Computed values

Formula	System	Functional	Remark	Result
ZnSe:P (F-43m, N_P = 6.9×10²⁰ cm⁻³, 3.12% of Se sites)	neutral dopants arranged periodically, cell fixed to the undoped r2SCAN cell	DFT-r2SCAN	not checked against measurements	mean stress-free linear lattice strain -0.140 %; dopant lattice expansion coefficient β = (Δa/a)/N -2.04 Å3; calculated band gap change due to dopant-induced lattice strain alone 0.018 eV
ZnSe (space group F-43m) doped with Al to 1.4×10²¹ cm⁻³ (6.25% substitution of Zn)	neutral dopants arranged periodically, cell fixed to the undoped r2SCAN cell	DFT-r2SCAN	not checked against measurements; rough, as the carriers share unlike valleys	mean stress-free linear lattice strain 0.517 %; dopant lattice expansion coefficient β = (Δa/a)/N 3.76 Å3; calculated band gap change due to dopant-induced lattice strain alone -0.067 eV
substitutionally N-doped HfS2 (P-3m1, 5.56% of S sites, 1.7×10²¹ cm⁻³)	layered bulk crystal, periodically repeated neutral dopants, lattice parameters fixed at the undoped r2SCAN+rVV10 values	r2SCAN+rVV10	not checked against measurements	mean stress-free linear lattice strain -0.862 %; relative change in lattice parameter c on relaxing the cell -1.848 %; fractional change in lattice spacing normal to c if the supercell were relaxed -0.369 %; dopant lattice expansion coefficient β = (Δa/a)/N -5.21 Å3; calculated band gap change due to dopant-induced lattice strain alone -0.109 eV
heavily carbon-doped AlN (P63mc, 6.25% of the aluminum replaced, 3.0×10²¹ dopant atoms/cm³)	periodic array of neutral dopants, at the undoped r2SCAN lattice, site symmetry m	DFT-r2SCAN	not checked against measurements	mean stress-free linear lattice strain -0.546 %; relative change in lattice parameter c on relaxing the cell -1.116 %; fractional change in lattice spacing normal to c if the supercell were relaxed -0.261 %; dopant lattice expansion coefficient β = (Δa/a)/N -1.82 Å3; calculated band gap change due to dopant-induced lattice strain alone 0.104 eV